Calculated properties

compound & system & functional & remark & ΔE_B(Ga 1s, initial state) with respect to the pristine-film Ga average [eV] & Ga 1s binding energy shift in the initial-state approximation, relative to the same atom without the defect [eV] \\
\hline
low-density amorphous InGaZnO₄ (4.75 g/cm³) & Ga atom (bonded to 4 O; 2.46 Å from the defect) at interstitial H (charge +1; as a hydroxyl; nearest metals Zn at 2.4 Å, Ga at 2.5 Å, Zn at 2.7 Å, Zn at 3.3 Å and Zn at 3.3 Å) & DFT (r2SCAN) & not checked against measurements; a learned potential made the glass; includes a lasting rearrangement of the glass; without the cell's charged background, about 0.2 eV higher per unit of positive charge; with the core hole its sign may differ & -0.02 & 0.44 \\